Crystal; Case; Method; Remark; Result
α-quartz SiO2(0001) with a surface concentration of geminal silanols of 9.7 × 10¹⁴ cm⁻²; ordered monolayer of the aminosilane C16H34F3NSi (O-H* + R-SiMe2(NMe2) → O-SiMe2R* + HNMe2, R = 12,12,12-trifluorododecyl); r²SCAN+rVV10 on rev-vdW-DF2 geometries; "not checked against measurements; a small difference, which magnifies errors"; "ΔE_rxn per additional molecule for a coverage change from 1.95 to 2.44 nm⁻² (exothermic if negative) -1.2 eV; ΔE_rxn per additional molecule for a coverage change from 2.44 to 3.25 nm⁻² (exothermic if negative) -0.4 eV"
clean W(110) surface; inhibitor layer of ethanethiol (bound by EtSH → C2H5S* + ½ H2), surface cell area 1.48 nm²; r²SCAN+rVV10; "this method missed its lab check on layers' densities and losses; the full layer's count is a toss-up"; "incremental reaction energy per molecule from 5.4 to 6.1 molecules per nm² -1.83 eV; incremental reaction energy per molecule from 6.1 to 6.7 molecules per nm² -0.72 eV"
clean Ru(0001) surface; inhibitor layer of thiophene (bound by thiophene → C4H4S*), surface cell area 1.57 nm²; rev-vdW-DF2//r²SCAN+rVV10; r2SCAN+rVV10 missed its lab check on layers' densities and losses; "incremental reaction energy per molecule from 0 to 0.6 molecules per nm² -3.84 eV; incremental reaction energy per molecule from 0.6 to 1.3 molecules per nm² -3.62 eV; incremental reaction energy per molecule from 1.3 to 1.9 molecules per nm² -3.57 eV"
clean Cu(111) surface; inhibitor layer of butanoic acid (bound by nPrCOOH → C4H7O2* + ½ H2), surface cell area 1.48 nm²; r²SCAN+rVV10; this method missed its lab check on layers' densities and losses; "incremental reaction energy per molecule from 4 to 4.7 molecules per nm² -1.08 eV; incremental reaction energy per molecule from 4.7 to 5.4 molecules per nm² -1.15 eV; incremental reaction energy per molecule from 5.4 to 6.1 molecules per nm² -0.45 eV; incremental reaction energy per molecule from 6.1 to 6.7 molecules per nm² 0.44 eV"
uncoated TiN(100) substrate; ordered monolayer of the amine C8H19N (R-NH2 → RNH2*, R = octyl); BEEF-vdW on rev-vdW-DF2 geometries; "not checked against measurements; a small difference, which magnifies errors"; "ΔE_rxn per additional molecule for a coverage change from 3.20 to 3.74 nm⁻² (exothermic if negative) 0.6 eV; ΔE_rxn per additional molecule for a coverage change from 3.74 to 4.48 nm⁻² (exothermic if negative) -1.9 eV"
clean α-Al2O3(0001) surface; ordered monolayer of the phosphonic acid C6H6F9O3P (R-PO(OH)2 → RPO3H* + H*, R = 1H,1H,2H,2H-perfluorohexyl, H* on a surface anion); r²SCAN+rVV10 on rev-vdW-DF2 geometries; "not checked against measurements; a small difference, which magnifies errors; at one density or more, protons moved, so the layer isn't quite the equation's product; at one density or more, includes a rearrangement of the surface"; "ΔE_rxn per additional molecule for a coverage change from 2.04 to 2.56 nm⁻² (exothermic if negative) -6.4 eV; ΔE_rxn per additional molecule for a coverage change from 2.56 to 3.41 nm⁻² (exothermic if negative) -2.1 eV"
amorphous Si3N4 with 4.3 NH2 and 4.3 NH per nm²; inhibitor layer of imidazole (bound by imidazole → C3H3N2* + H*, opening a bond of the surface), 1.16 nm² cell; optB88-vdW//r²SCAN+rVV10; "r2SCAN+rVV10 missed its lab check on layers' densities and losses; one more molecule would fit; one patch of a glass that a learned potential made; sensitive to the site; the slab has a lower form; this layer may not form"; "incremental reaction energy per molecule from 0.9 to 1.7 molecules per nm² -1.32 eV; incremental reaction energy per molecule from 1.7 to 2.6 molecules per nm² -0.24 eV"
pristine m-ZrO2(-111); ordered monolayer of the carboxylic acid C11H5F17O2 (R-COOH → RCOO* + H*, R = 1H,1H,2H,2H-perfluorodecyl, H* on a surface anion); r²SCAN+rVV10 on rev-vdW-DF2 geometries; "not checked against measurements; a small difference, which magnifies errors"; ΔE_rxn per additional molecule for a coverage change from 2.25 to 3.38 nm⁻² (exothermic if negative) -2.9 eV
bare Mo(110) surface; ordered monolayer of the phosphonic acid C4H11O3P (R-PO(OH)2 → RPO3* + H2, R = butyl); optB88-vdW on rev-vdW-DF2 geometries; "not checked against measurements; a small difference, which magnifies errors"; "ΔE_rxn per additional molecule for a coverage change from 3.58 to 4.09 nm⁻² (exothermic if negative) -3.2 eV; ΔE_rxn per additional molecule for a coverage change from 4.09 to 4.77 nm⁻² (exothermic if negative) -3.2 eV"
model native oxide of W: a-WO3, 4.1 OH nm⁻²; inhibitor layer of butylphosphonic acid (bound by BuPO3H2 + OH* → PC4H10O3* + H2O), surface cell area 1.46 nm²; r²SCAN+rVV10; "this method missed its lab check on layers' densities and losses; one more molecule would fit; one patch of a glass that a learned potential made"; "incremental reaction energy per molecule from 0.7 to 1.4 molecules per nm² -1.08 eV; incremental reaction energy per molecule from 1.4 to 2 molecules per nm² -0.55 eV"
bare Ta(110); ordered monolayer of the thiol C10H5F17S (R-SH → RS* + ½ H2, R = 1H,1H,2H,2H-perfluorodecyl); optB88-vdW on rev-vdW-DF2 geometries; "not checked against measurements; a small difference, which magnifies errors"; "ΔE_rxn per additional molecule for a coverage change from 2.61 to 3.26 nm⁻² (exothermic if negative) -4.5 eV; ΔE_rxn per additional molecule for a coverage change from 3.26 to 3.72 nm⁻² (exothermic if negative) -3.1 eV"
amorphous HfO2 slab terminated by 6.7 F per nm²; inhibitor layer of butanethiol (bound by BuSH + F* → C4H9S* + HF), surface cell area 1.19 nm²; HSE06-D3(BJ)//r²SCAN+rVV10; "r2SCAN+rVV10 missed its lab check on layers' densities and losses; one patch of a glass that a learned potential made; sensitive to the site; the slab has a lower form; this layer may not form"; "incremental reaction energy per molecule from 0 to 0.8 molecules per nm² -0.28 eV; incremental reaction energy per molecule from 0.8 to 1.7 molecules per nm² -0.09 eV; incremental reaction energy per molecule from 1.7 to 2.5 molecules per nm² -0.13 eV; incremental reaction energy per molecule from 2.5 to 3.3 molecules per nm² 0.47 eV"
uncoated AlN(10-10) substrate; ordered monolayer of the thiol C12H26S (R-SH → RS* + H*, R = dodecyl, H* on a surface anion); r²SCAN+rVV10 on rev-vdW-DF2 geometries; "not checked against measurements; a small difference, which magnifies errors"; "ΔE_rxn per additional molecule for a coverage change from 2.59 to 3.24 nm⁻² (exothermic if negative) -4.0 eV; ΔE_rxn per additional molecule for a coverage change from 3.24 to 4.32 nm⁻² (exothermic if negative) -4.1 eV"
pristine anatase TiO2(101); ordered monolayer of the thiol C18H38S (R-SH → RS* + H*, R = octadecyl, H* on a surface anion); r²SCAN+rVV10 on rev-vdW-DF2 geometries; "not checked against measurements; a small difference, which magnifies errors; at one density or more, protons moved, so the layer isn't quite the equation's product"; ΔE_rxn per additional molecule for a coverage change from 2.58 to 3.45 nm⁻² (exothermic if negative) -2.1 eV
clean CoSi2(111) surface with Si-Co-Si trilayer termination; inhibitor layer of butanethiol (bound by BuSH → C4H9S* + H*), surface cell area 1.10 nm²; optB88-vdW//r²SCAN+rVV10; r2SCAN+rVV10 missed its lab check on layers' densities and losses; "incremental reaction energy per molecule from 0 to 0.9 molecules per nm² -2.02 eV; incremental reaction energy per molecule from 0.9 to 1.8 molecules per nm² -2.08 eV; incremental reaction energy per molecule from 1.8 to 2.7 molecules per nm² -1.95 eV; incremental reaction energy per molecule from 2.7 to 3.6 molecules per nm² -1.47 eV; incremental reaction energy per molecule from 3.6 to 4.6 molecules per nm² -1.19 eV"
bare NiSi(010), in the setting Pnma, whose b is the shortest axis; inhibitor layer of aniline (bound by aniline → C6H6N* + H*), 1.13 nm² cell; r²SCAN+rVV10; "this method missed its lab check on layers' densities and losses; the slab has a lower form"; "incremental reaction energy per molecule from 0 to 0.9 molecules per nm² -2.15 eV; incremental reaction energy per molecule from 0.9 to 1.8 molecules per nm² -1.90 eV; incremental reaction energy per molecule from 1.8 to 2.7 molecules per nm² -1.40 eV; incremental reaction energy per molecule from 2.7 to 3.5 molecules per nm² -1.04 eV"
bare Au(111) surface; ordered monolayer of the phosphonic acid C10H6F17O3P (R-PO(OH)2 → RPO3H* + ½ H2, R = 1H,1H,2H,2H-perfluorodecyl); r²SCAN+rVV10 on rev-vdW-DF2 geometries; "not checked against measurements; without the herringbone reconstruction; a small difference, which magnifies errors"; "ΔE_rxn per additional molecule for a coverage change from 2.29 to 2.75 nm⁻² (exothermic if negative) -1.6 eV; ΔE_rxn per additional molecule for a coverage change from 2.75 to 3.43 nm⁻² (exothermic if negative) -1.6 eV"
bare Cu2O(111); ordered monolayer of the phosphonic acid C12H11O3P (R-PO(OH)2 → RPO3H* + H*, R = biphenyl-4-yl, H* on a surface anion); optB88-vdW on rev-vdW-DF2 geometries; "not checked against measurements; a non-stoichiometric surface may be more stable; a small difference, which magnifies errors; at one density or more, not every molecule is bonded to the surface; at one density or more, protons moved, so the layer isn't quite the equation's product; at one density or more, includes a rearrangement of the surface"; ΔE_rxn per additional molecule for a coverage change from 3.23 to 4.84 nm⁻² (exothermic if negative) -2.4 eV
Si(100)-(2×1), with one Cl on each dimer atom; inhibitor layer of butanethiol (bound by BuSH + Cl* → C4H9S* + HCl), 1.18 nm² cell; rev-vdW-DF2//r²SCAN+rVV10; "r2SCAN+rVV10 missed its lab check on layers' densities and losses; the full layer is unfavourable at 200 °C and 100 Pa; this layer may not form"; incremental reaction energy per molecule from 5.9 to 6.8 molecules per nm² 0.24 eV
bare Co(0001) surface; ordered monolayer of the phosphonic acid C8H19O3P (R-PO(OH)2 → RPO3* + H2, R = octyl); r²SCAN+rVV10 on rev-vdW-DF2 geometries; "not checked against measurements; a small difference, which magnifies errors"; "ΔE_rxn per additional molecule for a coverage change from 3.17 to 3.81 nm⁻² (exothermic if negative) -0.4 eV; ΔE_rxn per additional molecule for a coverage change from 3.81 to 4.76 nm⁻² (exothermic if negative) -6.3 eV"
bare wurtzite ZnO(10-10); ordered monolayer of the phosphonic acid C18H39O3P (R-PO(OH)2 → RPO3H* + H*, R = octadecyl, H* on a surface anion); r²SCAN+rVV10 on rev-vdW-DF2 geometries; "not checked against measurements; a small difference, which magnifies errors; at one density or more, protons moved, so the layer isn't quite the equation's product"; ΔE_rxn per additional molecule for a coverage change from 2.39 to 2.98 nm⁻² (exothermic if negative) -5.0 eV